Formula; Space group; Functional; Debye characteristic temperature from elastic data [K]
CsLaSeTe; #160; r2SCAN; 176.9
In₂CS; #115; PBEsol; 314.4